Simulation summary

[PBEsol ΔSCF on r2SCAN+rVV10 geometries] a-SiO2 (4.1 OH/nm²), C atom (in C2H5Al; bonded to 3 H and C) of the adsorbed product of the step O-H* + O-AlEt2* → (O)2AlEt* + C2H6 (earlier: AlEt3 monomer binds at O-H and loses Et as C2H6), areal coverage of 0.69 per square nanometer (remark: its lab check passed, but had no case like this; one small patch, and a learned potential made the glass; the surface is metastable, as it has a lower form; the product may have lower forms): C 1s BE (vs. E_vac of the adsorbate-free surface, one-point calibration to experiment) = 290.54 eV
[HSE06 ΔSCF on r2SCAN+rVV10 geometries] adsorbate-free Si(100) with buckled Si-Si dimers in a p(2×2) arrangement, C atom (in C6H18N3Sn; bonded to 3 H and N; one of 6 alike) of reacted Sn(NMe2)4 (split into C6H18N3Sn (on Si) and C2H6N (on Si)), areal coverage of 0.85 per square nanometer (remark: its lab check passed, but had no case like this; other products may be lower): C 1s BE (vs. E_vac of the adsorbate-free surface, one-point calibration to experiment) = 290.83 eV
[r2SCAN ΔSCF on r2SCAN+rVV10 geometries] bare TiN(100), C atom (bonded to 3 F and C; one of 2 alike) of intact adsorbed hexafluoroacetylacetone (enol), coverage 0.86 per nm² (remark: its lab check passed, but had no case like this; at best metastable, as a reacted form is lower): C 1s core-electron binding energy (CEBE) from E_F on a scale anchored to one measured line = 292.21 eV
[HSE06 ΔSCF on r2SCAN+rVV10 geometries] a-Al2O3 (7.2 OH/nm²), C atom (in CH3; bonded to 3 H, and to O of the surface) of reacted CH2 (turned into CH3 (with H from the slab, on O)), areal coverage of 0.90 per square nanometer (remark: one small patch, and a learned potential made the glass; the surface is metastable, as it has a lower form; other products may be lower): C 1s BE (vs. E_vac of the adsorbate-free surface, one-point calibration to experiment) = 291.75 eV
[PBEsol ΔSCF on r2SCAN+rVV10 geometries] (100)-oriented Si0.5Ge0.5 in the 2×1 dimer reconstruction with one chemisorbed H at every dimer atom, C atom (in C7H7O; bonded to 3 C) of reacted benzaldehyde (turned into C7H7O (with H from the slab, on Si)), areal coverage of 0.82 per square nanometer (remark: its lab check passed, but had no case like this; one random arrangement of the alloy; other products may be lower): C 1s BE (vs. E_vac of the adsorbate-free surface, one-point calibration to experiment) = 289.46 eV
[PBEsol ΔSCF on r2SCAN+rVV10 geometries] bare Rh(111), C atom (bonded to H, 2 C and Mg, and to Rh of the surface) of intact adsorbed MgCp2, coverage 1.01 per nm² (remark: its lab check passed, but had no case like this; partly dissociated, with a bond stretched by over 18%; at best metastable, as a reacted form is lower): C 1s core-electron binding energy (CEBE) from E_F on a scale anchored to one measured line = 284.10 eV
[RPBE ΔSCF on r2SCAN+rVV10 geometries] adsorbate-free Cu(111), C atom (bonded to 2 H, N and C) of intact adsorbed BuNH2, areal coverage of 1.14 per square nanometer (remark: its lab check passed, but had no case like this; the hole is probably overscreened in this small cell): C 1s core-electron binding energy (CEBE) from E_F on a scale anchored to one measured line = 285.97 eV
[r2SCAN ΔSCF on r2SCAN+rVV10 geometries] 0.5 ML O(3-fold hollow)/Mo(110)-(2×1), C atom (bonded to H, C and N; one of 2 alike) of intact adsorbed 1,3-dimethylimidazol-2-ylidene, areal coverage of 0.89 per square nanometer (remark: its lab check passed, but had no case like this): C 1s core-electron binding energy (CEBE) from E_F on a scale anchored to one measured line = 285.82 eV
[HSE06 ΔSCF on r2SCAN+rVV10 geometries] bare amorphous InGaZnO4, C atom (bonded to 3 H and N; C-N 1.44 Å; one of 7 alike) of intact adsorbed Sn(NMe2)4, coverage 0.86 per nm² (remark: its lab check passed, but had no case like this; one small patch, and a learned potential made the glass): C 1s BE (vs. E_vac of the adsorbate-free surface, one-point calibration to experiment) = 291.57 eV
[PBEsol ΔSCF on r2SCAN+rVV10 geometries] bare β-Si3N4(0001), C atom (in C3H9Si; bonded to 3 H and Si; C-Si 1.86 Å) of the adsorbed product of the step SiMe3(NMe2) → SiMe3* + NMe2*, coverage 0.67 per nm² (remark: its lab check passed, but had no case like this; the surface is metastable, as it has a lower form; the product may have lower forms): C 1s BE (vs. E_vac of the adsorbate-free surface, one-point calibration to experiment) = 289.25 eV
[PBEsol ΔSCF on r2SCAN+rVV10 geometries] adsorbate-free W(110), C atom (in C6H5CoO; bonded to H, 2 C and Co; one of 5 alike) of the adsorbed product of the step CoCp(CO)2 → Co(C5H5)(CO)* + CO*, areal coverage of 0.88 per square nanometer (remark: its lab check passed, but had no case like this; the product may have lower forms): C 1s core-electron binding energy (CEBE) from E_F on a scale anchored to one measured line = 284.53 eV
[HSE06 ΔSCF on r2SCAN+rVV10 geometries] gaseous tricarbonyl(1,3-cyclohexadiene)ruthenium (Ru(chd)(CO)3), C atom (bonded to 2 H and 2 C; one of 2 alike), gas phase, single molecule (remark: its lab check passed, but lacked some of these elements): C 1s ionization potential (IP, relative to vacuum, aligned to one experimental line) = 290.58 eV, ΔBE(C 1s) vs. gas-phase CH4 (reference C bonded to 4 H) = -0.26 eV
[r2SCAN ΔSCF on r2SCAN+rVV10 geometries] clean RuAl(110) surface, C atom (bonded to 2 C and O, and to Ru of the surface; one of 2 alike) of intact adsorbed acetylacetone (enol), areal coverage of 1.00 per square nanometer (remark: its lab check passed, but had no case like this): C 1s core-electron binding energy (CEBE) from E_F on a scale anchored to one measured line = 285.88 eV
[r2SCAN ΔSCF on r2SCAN+rVV10 geometries] gaseous isopropoxodimethylaluminium dimer ([AlMe2(OiPr)]2), C atom (bonded to 3 H and Al; one of 4 alike), gas phase, single molecule (remark: its lab check passed, but lacked some of these elements): C 1s ionization potential (IP, relative to vacuum, aligned to one experimental line) = 288.92 eV, ΔBE(C 1s) vs. gas-phase CH4 (reference C bonded to 4 H) = -1.92 eV, C 1s XPS shift due to initial-state effects, relative to C with 4 bonded H neighbors in CH4 vapor = -0.88 eV, final-state component ΔE_final of the C 1s shift from C bonded to 4 H in CH4 gas = -1.04 eV
[HSE06 ΔSCF on r2SCAN+rVV10 geometries] a-HfO2 (6.7 OH/nm²), C atom (bonded to 2 H, C and Al; one of 3 alike) of intact adsorbed AlEt3, areal coverage of 0.84 per square nanometer (remark: its lab check passed, but had no case like this; one small patch, and a learned potential made the glass): C 1s BE (vs. E_vac of the adsorbate-free surface, one-point calibration to experiment) = 287.49 eV
[PBEsol ΔSCF on r2SCAN+rVV10 geometries] clean InP(110) surface, C atom (in C2H6N; bonded to 3 H and N; one of 2 alike) of the adsorbed product of the step Hf(NMe2)4 → Hf(NMe2)3* + NMe2*, areal coverage of 0.68 per square nanometer (remark: its lab check passed, but had no case like this; the product may have lower forms): C 1s BE (vs. E_vac of the adsorbate-free surface, one-point calibration to experiment) = 289.59 eV
[PBEsol ΔSCF on r2SCAN+rVV10 geometries] adsorbate-free Ru(0001), C atom (bonded to 2 O and C) of intact adsorbed acetic acid, areal coverage of 0.99 per square nanometer: C 1s core-electron binding energy (CEBE) from E_F on a scale anchored to one measured line = 287.51 eV
[RPBE ΔSCF on r2SCAN+rVV10 geometries] gaseous tert-butanethiol (tBuSH), C atom (bonded to 3 C and S), gas phase, single molecule: C 1s ionization potential (IP, relative to vacuum, aligned to one experimental line) = 291.45 eV, ΔBE(C 1s) vs. gas-phase CH4 (reference C bonded to 4 H) = 0.61 eV
[PBEsol ΔSCF on r2SCAN+rVV10 geometries] O-covered Ir(111) (0.25 ML, fcc sites, 2×2), C atom (in C14H17Ru; bonded to 2 H and C, and to Ir of the surface) of the adsorbed product of the step Ru(EtCp)2 → C14H17Ru* + H* (Ru(EtCp)2 dissociates at a C-H bond of an ethyl's CH3), areal coverage of 0.98 per square nanometer (remark: its lab check passed, but had no case like this; the product may have lower forms): C 1s core-electron binding energy (CEBE) from E_F on a scale anchored to one measured line = 282.95 eV
[RPBE ΔSCF on r2SCAN+rVV10 geometries] clean NiAl(110) surface, C atom (in C4H10Ga; bonded to 2 H, C and Ga; one of 2 alike) of reacted GaEt3 (split into C4H10Ga (on Al and Ni) and C2H5 (on Al and Ni)), areal coverage of 1.08 per square nanometer (remark: its lab check passed, but had no case like this; other products may be lower): C 1s core-electron binding energy (CEBE) from E_F on a scale anchored to one measured line = 283.44 eV
[RPBE ΔSCF on r2SCAN+rVV10 geometries] clean C54-TiSi2(001), C atom (bonded to 2 H, C and Ga; one of 2 alike) of intact adsorbed GaEt3, areal coverage of 0.64 per square nanometer (remark: its lab check passed, but had no case like this; the thin slab distorts; the surface is metastable, as it has a lower form; at best metastable, as a reacted form is lower): C 1s core-electron binding energy (CEBE) from E_F on a scale anchored to one measured line = 283.83 eV
[PBEsol ΔSCF on r2SCAN+rVV10 geometries] a-Ta2O5 (4.7 OH/nm²), C atom (in C6H18N3Ti; bonded to 3 H and N; one of 6 alike) of the adsorbed product of the step O-H* + Ti(NMe2)4 → O-Ti(NMe2)3* + HNMe2, areal coverage of 0.79 per square nanometer (remark: its lab check passed, but had no case like this; one small patch, and a learned potential made the glass; the surface is metastable, as it has a lower form; the product may have lower forms): C 1s BE (vs. E_vac of the adsorbate-free surface, one-point calibration to experiment) = 290.00 eV
[PBEsol ΔSCF on r2SCAN+rVV10 geometries] gaseous N,N'-di-tert-butylacetamidine (HtBu-amd), C atom (bonded to N and 3 C; C-N 1.46 Å, C-C 1.53 to 1.54 Å), gas phase, single molecule: C 1s ionization potential (IP, relative to vacuum, aligned to one experimental line) = 291.05 eV, ΔBE(C 1s) vs. gas-phase CH4 (reference C bonded to 4 H) = 0.21 eV
[RPBE ΔSCF on r2SCAN+rVV10 geometries] bare CoSi2(111), ending in a Si-Co-Si trilayer, C atom (bonded to O and S, and to Co of the surface) of intact adsorbed COS, coverage 0.91 per nm² (remark: its lab check passed, but had no case like this; at best metastable, as a reacted form is lower): C 1s core-electron binding energy (CEBE) from E_F on a scale anchored to one measured line = 285.47 eV
[r2SCAN ΔSCF on r2SCAN+rVV10 geometries] gaseous trimethoxyborane (B(OMe)3), C atom (bonded to 3 H and O; one of 3 alike), gas phase, single molecule: C 1s ionization potential (IP, relative to vacuum, aligned to one experimental line) = 292.21 eV, ΔBE(C 1s) vs. gas-phase CH4 (reference C bonded to 4 H) = 1.37 eV, C 1s XPS shift due to initial-state effects, relative to C with 4 bonded H neighbors in CH4 vapor = 1.71 eV, final-state component ΔE_final of the C 1s shift from C bonded to 4 H in CH4 gas = -0.34 eV
[RPBE ΔSCF on r2SCAN+rVV10 geometries] adsorbate-free Co(0001), C atom (bonded to 3 H and O) of intact adsorbed MeOH, areal coverage of 1.19 per square nanometer: C 1s core-electron binding energy (CEBE) from E_F on a scale anchored to one measured line = 286.32 eV
[PBEsol ΔSCF on r2SCAN+rVV10 geometries] clean, distorted cubic TaN(100) surface, C atom (bonded to H and 2 O, and to N of the surface) of intact adsorbed HCOOH, areal coverage of 0.65 per square nanometer (remark: its lab check passed, but had no case like this; the thin slab distorts; the surface is metastable, as it has a lower form; the slab is probably too thin, so it may be 0.4 eV off; at best metastable, as a reacted form is lower): C 1s core-electron binding energy (CEBE) from E_F on a scale anchored to one measured line = 288.60 eV
[PBEsol ΔSCF on r2SCAN+rVV10 geometries] hydroxylated m-ZrO2(-111) slab with 4.5 bridge-bonded OH per nm² of surface, C atom (bonded to 3 H and C; one of 2 alike) of intact adsorbed iPrOH, areal coverage of 0.75 per square nanometer (remark: its lab check passed, but had no case like this; a bond of the surface opens): C 1s BE (vs. E_vac of the adsorbate-free surface, one-point calibration to experiment) = 289.82 eV